hybrid DFT (HSE06) run on theta-Al2O3, Va_O, charge -1, spin 1/2, on the O site with 3 Al at a mean 1.79 Å, about Cs symmetry, nucleus: Al with 3 O at 1.81 to 1.88 Å and 1 Al at 2.46 Å, 3.04 Å from the atom with the most spin, mean of 2 alike finished: quadrupole coupling eQVzz/h of ²⁷Al = -13.0 MHz, field-gradient asymmetry η = 0.53, net spin on the atom (in its Voronoi cell) = 0.189 electrons, net s spin on the atom (in its PAW sphere) = 0.018 electrons, net p spin on the atom (in its PAW sphere) = 0.044 electrons, net d spin on the atom (in its PAW sphere) = 0.020 electrons